NH3-assisted hydrolysis of the Si–O bond in Si(OSiH3)(CH3)2-OSiH3 (a low-k organosilicate cluster model) in aqueous solution, 3 extra explicit H2O, [etchant] = 1 M, associative pathway by LC-ωPBE-D3(BJ)/SMD//B3LYP-D4 (remark: this method missed its lab check; the change with temperature is unreliable) -> log10 of the Eyring rate per bond in s⁻¹ (80 °C, 1 mol/L of etchant) -2.1
wurtzite Al0.67Sc0.33N(0001) film sandwiched between Ti-terminated TiN(111) electrodes under short-circuit conditions, 8 cation planes thick, ordered alloy with zigzag chains of the rarer cation, rock-salt TiN strained to fit the film, abrupt single-domain model, with 1/3 N removed and 1/3 O added for each outermost cation at its top interface, polarized away from the top interface, planes counted from the interface that the polarization points away from by r2SCAN+rVV10 (remark: not checked against measurements; the electrode is strained by up to 5.6%) -> density of states at the Fermi level in cation plane 7 0.0063 per eV per cation, density of states at the Fermi level in cation plane 8 0.020 per eV per cation
S-doped monoclinic HfO2 (P21/c) with S on 3.12% of anion sites, variable-cell relaxation to zero stress, Hf32O62S2 supercell by DFT (LDA) (remark: not checked against measurements) -> mean optical permittivity 5.26
W (space group Pm-3n), Ge migration by the vacancy mechanism, on W's site, paired with a vacancy of W by DFT (r2SCAN) -> Bader charge of Ge (in the lowest state) -0.68 e, magnetic moment of Ge (in the lowest state) 0 μB, relaxation volume (in the lowest state) -8.8 Å³, shortest Ge-W distance (in the lowest state) 2.74 Å
bare (010) surface of NiSi (space group Pnma, b < a and b < c), surface Ni atom (bonded to 4 Si, and to I of the adsorbate; 0.2 Å above the adsorbate-free surface's top heavy atom; one of 2 alike) beside reacted HfI4 (split into HfI2 (on Ni and Si), I (on Ni) and I (on Si)), 0.89 nm⁻² coverage by PBEsol ΔSCF on r2SCAN+rVV10 geometries (remark: its lab check passed, but had no case like this; the thin slab distorts; the surface is metastable, as it has a lower form; other products may be lower) -> core-level Ni 2p3/2 binding-energy shift (relative to the substrate's own line) -0.81 eV
RhCl(PF3)2* → RhCl(PF3)* + PF3* on CO/Rh(211) (CO precoverage = 7.3 nm⁻²), surface cell area 1.78 nm² by harmonic transition-state theory on RPBE//rev-vdW-DF2 (remark: may be too fast, as any rise to the separated fragments isn't counted) -> log10 of the reaction probability per collision from the gas (300 °C, if the layer doesn't block it) -6.7
gaseous SiCl2(NH2), name: amidodichlorosilicon by binary-encounter-Bethe (BEB) theory on Hartree-Fock orbitals with an ωB97M-V threshold (remark: this method missed its lab check) -> peak total electron-impact ionization cross section 11.5 Å²
reaction MoO2(acac)2* → MoO2(acac)* + acac* on Mo(110) precovered with 9.1 O per nm², 1.75 nm² cell, acac: acetylacetonate by harmonic transition-state theory on rev-vdW-DF2 (remark: this method missed its lab check on clean surfaces' barriers; the barrier may be too high, as the path starts above the reactants' lowest state; DFT didn't follow the whole path; may be too fast, as any rise to the separated fragments isn't counted) -> log10 of the forward rate constant in s⁻¹ (200 °C) 2.0, log10 of the forward rate constant in s⁻¹ (300 °C) 4.2, log10 of the forward rate constant in s⁻¹ (400 °C) 5.7, log10 of the reaction probability per collision from the gas (300 °C, if the layer doesn't block it) 0.0
clean Au(111), ordered monolayer of the sulfonic acid C6H6O3S (R-SO3H → RSO3* + ½ H2, R = phenyl), coverage 3.92 molecules nm⁻², 2 per surface cell by optB88-vdW on rev-vdW-DF2 geometries (remark: not checked against measurements; without the herringbone reconstruction) -> reaction energy per molecule (from the uncoated surface and the gas, negative if favourable) -0.61 eV
bare GaP (110) surface, reaction PH2C(CH3)3(g) → PHC(CH3)3* + H* (dissociative adsorption; PHC(CH3)3 goes to the Ga atom and H to the P atom) at two bonded surface atoms (bare Ga and bare P), 1.25 nm² supercell by r2SCAN+rVV10 (remark: its k-points omit Γ, so the gap may be too wide) -> highest occupied level of the slab (before the step, relative to vacuum) -5.79 eV, lowest unoccupied level of the slab (before the step, relative to vacuum) -3.92 eV
monoclinic ZrO2 (space group P21/c), Os on Zr's site, charge +2, spin 1, about C1 symmetry, nucleus: Zr with 7 O at 2.04 to 2.27 Å, 3.46 Å from the atom with the most spin by r2SCAN on HSE06 geometries (remark: hardly checked against measurements for such a metal; the isotropic part is numerically unsure by about 3 MHz; the isotropic part lacks core polarization; in a test radical the isotropic part was over 25% off the all-electron value) -> isotropic ⁹¹Zr hyperfine coupling a -5.97 MHz
gaseous NbF3, name: niobium trifluoride by binary-encounter-Bethe (BEB) theory on G0W0 levels//ωB97X-D3(BJ) (remark: not checked against measurements; a ground state's spin is unsure) -> total electron-impact ionization cross section at 10 eV 0.156 Å², total electron-impact ionization cross section at 12 eV 0.434 Å², total electron-impact ionization cross section at 15 eV 0.803 Å², total electron-impact ionization cross section at 20 eV 2.26 Å², total electron-impact ionization cross section at 30 eV 4.61 Å², total electron-impact ionization cross section at 50 eV 6.91 Å²
pristine (010) facet of β-phase Ga2O3, Mo atom (in ClMoO2; bonded to 2 O and Cl, and to 2 O of the surface) of reacted MoO2Cl2 (split into ClMoO2 (on Ga and O) and Cl (on Ga)), 0.73 nm⁻² coverage by r2SCAN on r2SCAN+rVV10 geometries (remark: the surface is metastable, as it has a lower form; other products may be lower; less sure, as electrons probably drifted into a level that the hole pulls down) -> Bader charge of Mo (with the core hole, counting its charge) 2.35 e, adsorbate's gain of Bader electrons with the core hole (which overstates the charge transfer) 0.76
2H-aluminum nitride, O–O defect pair (ON–ON), charge -1, spin 1/2, about C1 symmetry, nucleus: Al with 3 N at 1.94 to 1.98 Å and 1 Al at 2.54 Å, 3.0 Å from the atom with the most spin by hybrid DFT (HSE06) (remark: this charge is never the stable one; the isotropic part lacks core polarization) -> principal ²⁷Al hyperfine value (smallest in size) -46.1 MHz, principal ²⁷Al hyperfine value (middle in size) -79.9 MHz, principal ²⁷Al hyperfine value (largest in size) -86.8 MHz
α-alumina (space group R-3c), F–Ge defect pair (FO–GeAl), charge -1, spin 1/2, about C1 symmetry, nucleus: O with 3 Al at 1.77 to 1.87 Å, 2.72 Å from the atom with the most spin by hybrid DFT (HSE06) (remark: this charge is never the stable one) -> net p spin on the atom (in its PAW sphere) 0.022 electrons
the aqueous cleavage of the Si-F bond of Si(SiH3)3-F (a cluster model of silicon after a halogen's etch) by water, 1 further explicit water, in pure water, direct path with no adduct by ωB97M-V/SMD//B3LYP-D4 (remark: this method missed its lab check) -> gas-phase electronic part of the Gibbs energy barrier at 25 °C 73.5 kJ/mol, continuum solvation part of the Gibbs energy barrier at 25 °C -20.1 kJ/mol, zero-point part of the Gibbs energy barrier at 25 °C 3.8 kJ/mol, thermal enthalpy part of the Gibbs energy barrier at 25 °C -4.8 kJ/mol, entropic (-TΔS) part of the Gibbs energy barrier at 25 °C 46.4 kJ/mol